{"formula": "tetragonal Fe₄Ir", "sg": "I4/m, No. 87", "xc": "PET-OMat-S (machine-learned potential)", "volume [Å³ per atom]": 12.4}